Al8Cr7Se20 (space group R3m)
functional: r2SCAN+rVV10
ΔE_f: -0.87 eV per atom

Rh2InAl (space group P4/mmm)
functional: r2SCAN+rVV10
ΔE_f: -0.82 eV per atom

magnesium ferrite (space group R-3m)
functional: r2SCAN+U+rVV10
ΔE_f: -1.99 eV per atom
measured: MgFe2O4 (magnesioferrite, inverse spinel, Fd-3m): formation enthalpy -1427 kJ/mol (298 K)

CaHf2ZrN4 (space group R-3m)
functional: r2SCAN
ΔE_f: -1.90 eV per atom

SrCu2GeS4 (space group P3_121)
functional: HSE06
ΔE_f: -0.94 eV per atom

MoSnB (space group Cmcm)
functional: r2SCAN
ΔE_f: -0.12 eV per atom

WSi2N4 (space group P63/mmc)
functional: r2SCANh
ΔE_f: -1.12 eV per atom

ZrTaRu2SbTe (space group P-4m2)
functional: r2SCAN
ΔE_f: -0.63 eV per atom

Ni9AlSi2 (space group P-3m1)
functional: r2SCAN
ΔE_f: -0.43 eV per atom

CsUVO6 (space group P2_1/c)
functional: r2SCAN
ΔE_f: -2.94 eV per atom

Ca3Mg2Se5 (space group I-4)
functional: r2SCAN+rVV10
ΔE_f: -1.96 eV per atom

Zr2Bi (space group I4/mmm)
functional: r2SCAN+rVV10
ΔE_f: -0.44 eV per atom